{"compound": "Cu2CoAl", "space_group": "P-3m1", "system": "-0.75% uniaxial strain along [0001]", "method": "PET-OMat-S (machine-learned potential)", "strain energy [meV per atom]": 0.440, "uniaxial stress (+ tensile, − compressive) [GPa]": -1.551}
{"compound": "CdI2-type PdTe2", "system": "+2% uniaxial strain along [1-100]", "method": "MACE-MPA-0 (machine-learned potential)", "strain energy [meV per atom]": 1.903, "uniaxial stress (+ tensile, − compressive) [GPa]": 1.222}
{"compound": "Bi3Se4", "space_group": "R-3m, no. 166", "system": "+0.8% uniaxial strain along [11-20]", "method": "GFN1-xTB (tight binding)", "strain energy [meV per atom]": -0.822, "uniaxial stress (+ tensile, − compressive) [GPa]": -0.876}
{"compound": "CrMo2N6Ta3", "space_group": "C2/m, no. 12", "system": "-2.25% biaxial strain in the (001) plane, other dimensions held", "method": "PET-OMat-S (machine-learned potential)", "strain energy [meV per atom]": 23.48, "average of the two in-plane principal stresses (tension taken as positive) [GPa]": -17.52}
{"compound": "CuPt-ordered AlInP2", "space_group": "R3m, no. 160", "system": "-2.4% biaxial strain in the (0001) plane", "method": "GFN1-xTB (tight binding)", "strain energy [meV per atom]": 11.94, "average of the two in-plane principal stresses (tension taken as positive) [GPa]": -3.447}
{"compound": "Ge3Ni4Si", "space_group": "Pm, no. 6", "system": "+2% uniaxial strain along [010]", "method": "r2SCAN", "remark": "doubtful", "strain energy [meV per atom]": 1.153}
{"compound": "NiAs-type MoN", "space_group": "P63/mmc, no. 194", "system": "+3% uniaxial strain along [1-100]", "method": "MACE-MPA-0 (machine-learned potential)", "strain energy [meV per atom]": 13.26, "uniaxial stress (+ tensile, − compressive) [GPa]": 13.72}
{"compound": "GaIn3N4", "space_group": "Pm, no. 6", "system": "+2% biaxial strain in the (001) plane", "method": "PET-OMAD-S (machine-learned potential)", "strain energy [meV per atom]": 8.282, "average of the two in-plane principal stresses (tension taken as positive) [GPa]": 4.526}
{"compound": "C5Nb4V", "space_group": "R-3m, no. 166", "system": "+2% biaxial strain in the (11-20) plane, other dimensions held", "method": "MACE-MPA-0 (machine-learned potential)", "strain energy [meV per atom]": 19.18, "average of the two in-plane principal stresses (tension taken as positive) [GPa]": 13.33}
{"compound": "Al2N3Sc", "space_group": "P63mc, no. 186", "system": "+3.38% shear strain between [1-100] and [11-20]", "method": "PBEsol", "strain energy [meV per atom]": 3.716, "σ_shear [GPa]": 3.017}
{"compound": "CoAg2Cu", "space_group": "P-6m2", "system": "+1% biaxial strain in the (0001) plane, other dimensions held", "method": "EAM (force field)", "strain energy [meV per atom]": 2.766, "average of the two in-plane principal stresses (tension taken as positive) [GPa]": 2.969}
{"compound": "In2Ni3S2", "space_group": "R-3m, no. 166", "system": "+3% uniaxial strain along [0001], other dimensions held", "method": "PET-MAD-S 1.6 (machine-learned potential)", "strain energy [meV per atom]": 5.904, "uniaxial stress (+ tensile, − compressive) [GPa]": 3.705}
{"compound": "As3In4P", "space_group": "R3m, no. 160", "system": "-2.4% uniaxial strain along [11-20]", "method": "r2SCAN", "strain energy [meV per atom]": 4.294, "uniaxial stress (+ tensile, − compressive) [GPa]": -2.067}
{"compound": "WTiSi2", "space_group": "Pmm2", "system": "-1% biaxial strain in the (001) plane", "method": "PET-MAD-S 1.6 (machine-learned potential)", "strain energy [meV per atom]": 1.996, "average of the two in-plane principal stresses (tension taken as positive) [GPa]": -2.175}
{"compound": "wurtzite InAs", "space_group": "P63mc", "system": "+1.5% biaxial strain in the (0001) plane", "method": "LDA", "strain energy [meV per atom]": 4.465, "average of the two in-plane principal stresses (tension taken as positive) [GPa]": 1.750}
{"compound": "Si3C5", "system": "sheet, +0.8% biaxial strain in its plane", "method": "GFN1-xTB (tight binding)", "strain energy [meV per atom]": 1.500, "mean normal membrane stress (tension positive) [N/m]": 1.757}
{"compound": "AlInO6Zn3", "space_group": "R3m, no. 160", "system": "+0.5% biaxial strain in the (0001) plane", "method": "PET-OMat-S (machine-learned potential)", "strain energy [meV per atom]": 0.472, "average of the two in-plane principal stresses (tension taken as positive) [GPa]": 1.219}
{"compound": "FeOsBi2I2", "space_group": "P2/m", "system": "-1.5% biaxial strain in the (100) plane", "method": "SevenNet-0 (machine-learned potential)", "strain energy [meV per atom]": 1.187, "average of the two in-plane principal stresses (tension taken as positive) [GPa]": -0.475}
{"compound": "O5SnW", "space_group": "Pm, no. 6", "system": "+3.6% uniaxial strain along [001], other dimensions held", "method": "PBE", "strain energy [meV per atom]": 7.385, "uniaxial stress (+ tensile, − compressive) [GPa]": 4.377}
{"compound": "Co3NiSi8", "space_group": "Cmmm, no. 65", "system": "+2% uniaxial strain along [010], other dimensions held", "method": "GFN1-xTB (tight binding)", "strain energy [meV per atom]": 2.886, "uniaxial stress (+ tensile, − compressive) [GPa]": 3.089}
{"compound": "Si8Ge7C", "space_group": "F-43m", "system": "-1% biaxial strain in the (001) plane", "method": "PET-MAD-S 1.6 (machine-learned potential)", "strain energy [meV per atom]": 1.791, "average of the two in-plane principal stresses (tension taken as positive) [GPa]": -1.503}
{"compound": "F3LiNa2", "space_group": "P-3m1, no. 164", "system": "-2% biaxial strain in the (0001) plane", "method": "PBEsol+D3(BJ)", "strain energy [meV per atom]": 2.974, "average of the two in-plane principal stresses (tension taken as positive) [GPa]": -2.443}
{"compound": "Ge2MoSi6W3", "space_group": "C2/m, no. 12", "system": "-3% biaxial strain in the (100) plane", "method": "PET-OMat-S (machine-learned potential)", "strain energy [meV per atom]": 37.68, "average of the two in-plane principal stresses (tension taken as positive) [GPa]": -15.31}
{"compound": "Sc2GeSiO7", "space_group": "Cm", "system": "+4.5% shear strain between [010] and [001]", "method": "PBE", "strain energy [meV per atom]": 5.816, "σ_shear [GPa]": 3.323}